Computed values

| compound | case | theory | remark | quadrupole coupling C_Q of ¹⁷O [MHz] | field-gradient asymmetry η |
|---|---|---|---|---|---|
| underdense amorphous InGaZnO4 of density 5.24 g/cm³ | O atom (bonded to 2 In and 1 Zn; 3.67 Å from the defect) at an O vacancy (charge +2; the missing O was bonded to 1 Ga and 2 Zn; nearest metals Zn at 2.1 Å, Zn at 3.1 Å, Zn at 3.3 Å, Zn at 3.4 Å and In at 3.4 Å) | r2SCAN | such values missed their lab check; a learned potential made the glass; includes a lasting rearrangement of the glass | 5.02 | 0.51 |
| In-Ga-Zn oxide (amorphous, 4:2:3 metal atomic ratio) | O atom (neighbours Ga at 1.92 Å (which has 3 O), Ga at 1.92 Å (4 O), Zn at 1.99 Å (4 O), In at 2.36 Å (6 O); 2.85 Å from the defect) at an O vacancy holding one H (charge -1; as H on metal; the missing O was bonded to 1 In, 1 Ga and 2 Zn; nearest metals Ga at 1.7 Å, Zn at 2.1 Å, In at 2.5 Å, Zn at 2.9 Å and Zn at 3.5 Å) | LAK on r2SCAN geometries | such values missed their lab check; a learned potential made the glass; it may ionize in a larger cell; metals trap two of the electrons, and in HSE06 such forms are almost never as stable as charge +1 | 4.03 | 0.79 |
| glassy Ga2O3 | O atom (bonded to 3 Ga; 3.10 Å from the defect) at interstitial H (charge -1; as H on metal; nearest metals Ga at 1.7 Å, Ga at 1.8 Å, Ga at 2.6 Å, Ga at 3.2 Å and Ga at 3.4 Å) | r2SCAN | such values missed their lab check; a learned potential made the glass; usually not the lowest form at this charge | 4.67 | 0.39 |